Calculated properties

Task: estimate the EAM (force field) result for a (11-20)-oriented surface of Ni2In-type Zr2Al (7.3 Å thick film).
Answer: surface energy per unit area 1.16 J/m²

Measurements on SiO2 (phase not stated) find a mean surface energy of 0.307 J/m² (silica).
Task: estimate the DFT-LDA result for a (110)-oriented surface of rutile-type SiO2 (12.0 Å thick film) (remark: doubtful: it includes the strain energy of another functional's geometry).
Answer: surface energy per unit area 1.57 J/m²

Q: What does SevenNet-l3i5 (machine-learned potential) give for Sc2SiGeO7 (space group Cm)?
A: The enthalpy of formation is -2.85 eV/atom.

Q: What does DFT-LDA give for WMoSe4 (space group Pmma)?
A: The hole effective mass mh* harmonically averaged over directions is 0.885 m_0.